DFT results

According to PBEsol ΔSCF on r²SCAN geometries, interstitial fluorine in monoclinic indium gallium zinc oxide (P2/m, monoclinic) (Ga and Zn ordered in rows, charge -1, atom: O with 2 Ga at 1.83 to 2.02 Å and 2 Zn at 2.07 to 2.08 Å, 2.4 Å from the defect) (remark: such values missed their lab check) has a core-level O 1s binding-energy shift (relative to the same site in the perfect crystal) of -0.69 eV and a core-level O 1s binding-energy shift (relative to the mean over O's sites in the perfect crystal) of -0.59 eV.